Simulation summary

## BaTeI in P2$_{1}$/c, #14
HSE results
calculated E$_{g}$: 1.26 eV

## MgAl2Se4 in Fd-3m
HSE results
ΔE$_{f}$: -1.10 eV per atom

## Pb2SiS4 in Ibam
r²SCAN results
ΔE$_{f}$: -0.65 eV per atom

## intermetallic TaNiPt$_{2}$ in P2$_{1}$, #4
r²SCAN results
magnetic moment per atom: 0.00 Bohr magnetons per atom

## CaAl2H2 in P6/mmm
r²SCAN results
ΔE$_{f}$: -0.28 eV per atom

## barium niobium oxide (Ba$_{2}$Nb$_{5}$O$_{9}$) in P4/mmm, #123
r²SCAN, from the optical spectrum results
conduction-electron plasma energy: 3.07 eV

## AgScSe2 in R-3m, temperature: 600, bands: hse06, carriers: electrons, doping: 19
r²SCAN's bands fitted to HSE06's (with spin-orbit coupling) results
HSE06+SOC band gap of the bands used: 1.76 eV

## AlGeS3 in R-3
r²SCAN+rVV10 results
largest principal effective mass of holes: 1.39 m₀
energy separation between the highest and second-highest valence bands at the VBM k-point: 1.26 eV
minimum CB to CB+1 separation ΔE$_{min}$ around the CBM: 0.21 eV
minimum splitting between the top two valence bands near the VBM: 0.85 eV

## Ba3HfSiSe7 in P63
r²SCAN+rVV10 results
ΔE$_{f}$: -1.78 eV per atom

## SrSmO$_{4}$B in R32, #155
GGA-PBEsol results
largest squared coupling factor of the thickness-shear mode: 1.6 %
maximum e$_{31}$,f: 0.61 C m⁻²
maximum energy harvesting figure of merit e$_{31}$,f²/ε: 2.3 GPa

## potassium phosphide (K$_{2}$P$_{3}$) in Fmmm, #69
a learned potential, at 300 K with vibrations, on a structure that the potential relaxed and DFT didn't results
finite-temperature volume V at 300 K (MLIP, vibrations included): 28.48 Å³ per atom

## CaB2O4 in Pbcn, compare: structure
RPBE against the same structure results
DFT-RPBE total energy minus that of the lower structure reported for this attempt: -9 meV atom⁻¹

## SnSbTe in P3m1, #156
r²SCAN results
ρ: 6.19 g/cm3
atomisation energy per atom: 2.85 eV per atom

## beryllium tantalum nitride (Be$_{2}$TaN$_{2}$) in P-3m1, #164
r²SCAN results
magnetic moment per atom: 0.00 Bohr magnetons per atom

## gallium aluminum telluride (GaAlTe$_{3}$) in Cc, #9
HSE results
calculated E$_{g}$: 1.78 eV

## HfGeTe$_{3}$ in C2/m, #12
r²SCAN+rVV10 results
magnetic moment per atom: 0.00 Bohr magnetons per atom